Computed values

According to r²SCAN+rVV10, the band of the scissor of CH2 bonded to C and O (mixed with the antisymmetric deformation of CH3 bonded to C; one mode per cell) at the reacting site after the step O-H* + SiMe3(OEt) → O-SiMe2(OEt)* + CH4 on amorphous SiO2 with 4.1 OH per nm² (1.5 nm² cell) (remark: one small patch, and a learned potential made the glass; the product may have lower forms) has a fraction of the band's vibrational character from the assigned motion of 79 %.